{"compound": "Pb4SnSe5", "space_group": "R-3m", "system": "(11-20) surface, 4.4 Å film", "method": "DFT (LDA)", "remark": "doubtful: it includes the strain energy of another functional's geometry", "surface energy [J/m²]": 0.3}
{"compound": "SrSi2", "space_group": "P4132", "system": "(001) surface, 9.7 Å film", "method": "DFT (LDA)", "remark": "doubtful: it includes the strain energy of another functional's geometry", "surface energy [J/m²]": 1.0}
{"compound": "L10 FePd", "space_group": "P4/mmm", "system": "(110) surface, 15.3 Å film", "method": "MACE-MPA-0 (machine-learned potential)", "surface energy [J/m²]": 1.7}
{"compound": "MgGeP2", "space_group": "I-42d", "system": "(110) surface, 4.1 Å film", "method": "SCAN", "remark": "doubtful: it includes the strain energy of another functional's geometry", "surface energy [J/m²]": 0.7}
{"compound": "FeNiCu", "space_group": "P3m1", "system": "(11-20) surface, 3.7 Å film", "method": "EAM (force field)", "surface energy [J/m²]": 1.8}
{"compound": "wurtzite ZnO", "space_group": "P63mc", "system": "(10-10) surface, 8.5 Å film", "method": "MACE-MPA-0 (machine-learned potential)", "surface energy [J/m²]": 0.9}
{"compound": "(11-20)-oriented Be3S2Se2Zn surface", "space_group": "R3m", "system": "slab thickness = 7.2 Å", "method": "PBE+U", "remark": "doubtful: it includes the strain energy of another functional's geometry", "surface energy [J/m²]": 0.3}
{"compound": "Ba2InBi", "space_group": "Amm2", "system": "(110) surface, 3.6 Å film", "method": "DFT-PBE", "surface energy [J/m²]": 0.4}
{"compound": "(10-10)-oriented MgO6Zn5 surface", "space_group": "P31m", "system": "slab thickness = 4.9 Å", "method": "PBE+D3(BJ)", "remark": "doubtful: it includes the strain energy of another functional's geometry", "surface energy [J/m²]": 1.2}
{"compound": "(010)-oriented AlN2OTa surface", "space_group": "Cc", "system": "slab thickness = 12.2 Å", "method": "DFT-r2SCAN", "remark": "doubtful: it includes the strain energy of another functional's geometry", "surface energy [J/m²]": 1.7}
{"compound": "(111)-oriented face-centered cubic elemental silver surface", "system": "slab thickness = 11.7 Å", "method": "DFT-PBEsol", "surface energy [J/m²]": 1.0, "measured": "Ag (Fm-3m): mean surface energy 1.1 J/m² (at the melting point)"}
{"compound": "(001)-oriented alpha-tantalum metal surface", "system": "slab thickness = 11.5 Å", "method": "PET-OMat-S (machine-learned potential)", "surface energy [J/m²]": 2.5, "measured": "Ta (Im-3m): mean surface energy 2.5 J/m² (at the melting point)"}
{"compound": "(010)-oriented AlAs2K2Na surface", "space_group": "Ibam", "system": "slab thickness = 15.1 Å", "method": "DFT-PBE", "surface energy [J/m²]": 0.2}
{"compound": "(0001)-oriented C40 molybdenum disilicide surface", "system": "slab thickness = 6.6 Å", "method": "DFT-r2SCAN", "remark": "doubtful: it includes the strain energy of another functional's geometry", "surface energy [J/m²]": 2.2}
{"compound": "(010)-oriented orthorhombic iron tetraboride surface", "system": "slab thickness = 5.3 Å", "method": "DFT-PBE", "remark": "doubtful: it includes the strain energy of another functional's geometry", "surface energy [J/m²]": 3.7}
{"compound": "(10-10)-oriented wurtzite indium(III) nitride surface", "system": "slab thickness = 12.3 Å", "method": "DFT-PBE", "remark": "doubtful: it includes the strain energy of another functional's geometry", "surface energy [J/m²]": 1.3}
{"compound": "scheelite-type RbTcO4", "space_group": "I41/a", "system": "(001) surface, 9.8 Å film", "method": "PET-OMat-S (machine-learned potential)", "surface energy [J/m²]": 0.1}
{"compound": "(110)-oriented inverse Heusler Mn2RuSi surface", "space_group": "F-43m", "system": "slab thickness = 4.0 Å", "method": "MACE-MPA-0 (machine-learned potential)", "surface energy [J/m²]": 1.8}
{"compound": "(11-20)-oriented ordered Ga0.5Al0.5As surface", "space_group": "R3m", "system": "slab thickness = 10.0 Å", "method": "DFT-r2SCAN", "surface energy [J/m²]": 0.8}
{"compound": "V2O5 (vanadium(V) oxide)", "space_group": "Pmmn", "system": "(010) surface, slab thickness = 17.4 Å", "method": "PET-OMAD-S (machine-learned potential)", "surface energy [J/m²]": 0.7}
{"compound": "(010)-oriented BaCClNS surface", "space_group": "P21/m", "system": "slab thickness = 4.6 Å", "method": "DFT-r2SCAN", "surface energy [J/m²]": 0.2}
{"compound": "TiTaSi4", "space_group": "Pmma", "system": "(100) surface, 5.3 Å film", "method": "DFT (LDA)", "surface energy [J/m²]": 1.8}
{"compound": "(10-10)-oriented N3V2 surface", "space_group": "P-3m1", "system": "slab thickness = 7.2 Å", "method": "PET-OMAD-S (machine-learned potential)", "surface energy [J/m²]": 2.3}
{"compound": "(101)-oriented CoMo surface", "space_group": "P4/mmm", "system": "slab thickness = 4.3 Å", "method": "DFT-r2SCAN", "remark": "doubtful: it includes the strain energy of another functional's geometry", "surface energy [J/m²]": 2.8}
{"compound": "NiSi2 (nickel disilicide)", "space_group": "P-3m1", "system": "(11-20) surface, slab thickness = 5.7 Å", "method": "DFT-PBEsol", "surface energy [J/m²]": 1.2}
{"compound": "(10-10)-oriented Mg5Pb surface", "space_group": "P-62m", "system": "slab thickness = 9.6 Å", "method": "PET-MAD-S 1.6 (machine-learned potential)", "surface energy [J/m²]": 0.8}
{"compound": "(010)-oriented AsGa3Sb2 surface", "space_group": "Imm2", "system": "slab thickness = 19.0 Å", "method": "DFT-PBEsol", "surface energy [J/m²]": 0.6}
{"compound": "HfZrO4", "space_group": "Pc", "system": "(010) surface, 15.1 Å film", "method": "PET-OMat-S (machine-learned potential)", "surface energy [J/m²]": 1.7}
{"compound": "(110)-oriented rock-salt cadmium sulphide surface", "space_group": "Fm-3m", "system": "slab thickness = 13.4 Å", "method": "DFT-PBEsol", "surface energy [J/m²]": 0.7}
{"compound": "MoGe", "space_group": "P6/mmm", "system": "(10-10) surface, 15.6 Å film", "method": "DFT-PBEsol", "remark": "doubtful: it includes the strain energy of another functional's geometry", "surface energy [J/m²]": 2.0}
{"compound": "MgSiO3", "space_group": "C2/m", "system": "(100) surface, 6.2 Å film", "method": "DFT-PBEsol", "surface energy [J/m²]": 0.2}
{"compound": "(10-10)-oriented CN2Zr3 surface", "space_group": "P-3m1", "system": "slab thickness = 11.3 Å", "method": "DFT-PBEsol", "surface energy [J/m²]": 3.0}